Computed values

| Compound | Space group | Method | Volume [Å³/atom] |
|---|---|---|---|
| ScMn6Sn6 | P6/mmm | r2SCAN | 18.7 |